Computed values

Within r2SCAN-D4/SMD//B3LYP-D4, Si–Si oxidation by HO2⁻(aq) in silicon modeled as the Si(SiH3)F2-SiH3 cluster (microsolvated by 4 additional H2O, c(etchant) = 1 mol/L, oxidation in multiple steps) (remark: this method missed its lab check; a deeper minimum may come first, from which it would be higher) is found to have a Gibbs free energy barrier at 25 °C (largest rise from the reactants or any preceding minimum) of 19.6 kJ mol⁻¹ and a log₁₀(k_TST/s⁻¹) per bond (25 °C, [etchant] = 1 M) of 9.4.
Within RPBE on rescaled rev-vdW-DF2 geometries, migration of atomic nitrogen into the Rh(211) stepped surface (initial state: most stable subsurface site down to 2.15 Å, final state: most stable site 2.15–4.3 Å deep, moving atom: the most weakly adsorbed of 4 N per cell (5.6 nm⁻²), others remain adsorbed) (remark: not checked against measurements; not the effective barrier, as the route passes a lower minimum that would trap the atom) is found to have a transition-state energy relative to the initial state, excluding zero-point energy of 1.86 eV.
Within rev-vdW-DF2//r2SCAN+rVV10, the reaction O-H* + Sn(OMe)4 → O-Sn(OMe)3* + MeOH (first ligand exchange) on α-cristobalite SiO2(101) at a hydroxyl coverage of 4.9 nm⁻² (one OH per silanol Si) (lateral cell size 1.63 nm²) (remark: not checked against measurements) is found to have an adsorption energy prior to reaction (negative values indicate binding) of -1.46 eV, a reaction energy with reactants and products at infinite separation of -0.85 eV, a reaction energy at the best site found, after byproduct desorption and relative to the separated reactants of -1.02 eV, an energy of reaction with all products still adsorbed, relative to the isolated reactants of -1.54 eV and a desorption energy E_des of the gaseous product of 0.69 eV.
C(i) in GaAs (neutral charge state, spin moment 2 μB, defect density 1×10²⁰ cm⁻³) was studied in HSE06 (partly with r2SCAN force constants) + T-matrix and Boltzmann transport (remark: the same calculation in r2SCAN missed its lab check; leaves out scattering by the defect's spin or reorientation; from a small supercell, whose images affect the defect strongly; rough, as an atom is too loosely held to be harmonic), where its mean phonon-defect scattering rate at 0.5 THz (force-constant perturbation only) equals 0.19 ns⁻¹, its mean phonon-defect scattering rate at 1 THz (force-constant perturbation only) equals 0.66 ns⁻¹, its mean phonon-defect scattering rate at 1.5 THz (force-constant perturbation only) equals 10 ns⁻¹, its mean phonon-defect scattering rate at 2 THz (force-constant perturbation only) equals 49 ns⁻¹, its mean phonon-defect scattering rate at 3 THz (force-constant perturbation only) equals 50 ns⁻¹ and its mean phonon-defect scattering rate at 4 THz (force-constant perturbation only) equals 7.9 ns⁻¹.
Within optB88-vdW//rev-vdW-DF2, the reaction HF* + O* → OH* + F* on Al/Cu-terminated θ-CuAl2(101) (remark: not checked against measurements) is found to have a reaction energy with each species adsorbed separately of -0.78 eV.
Within PBEsol (partly with r2SCAN force constants) + T-matrix and Boltzmann transport, Zr on B's site in BN (F-43m) (neutral, 1 unpaired electron, 1e20 defects/cm³) (remark: the same calculation in r2SCAN missed its lab check; leaves out scattering by the defect's spin or reorientation; from a small supercell, whose images affect the defect strongly; the force constants are rough; sensitive to a small gap between the defect's levels) is found to have a lattice thermal conductivity at 300 K with defect scattering from the mass difference only of 349 W/(m·K) and a κ_lat at 300 K with the defect modeled as a pure force-constant perturbation of 296 W/(m·K).
the reaction Mo(CH2CHCH2)Cp(CO)2* → Mo(CH2CCH2)Cp(CO)2* + H* on Mo(321) precovered with 10.8 NH per nm² (lateral cell area: 1.67 nm²) was studied in optB88-vdW//rev-vdW-DF2 (remark: the same calculation in rev-vdW-DF2 missed its lab check on clean surfaces' barriers), where its apparent activation barrier, referenced to the gas-phase reactant equals 0.32 eV.
Within RPBE//rev-vdW-DF2, the reaction Ni(CH2CHCH2)(Cp)* + O* → Ni(Cp)* + CH2CHCH2O* on Ni(111) (remark: this method puts whole depositions too far uphill) is found to have a reaction energy with each species adsorbed separately of -0.82 eV.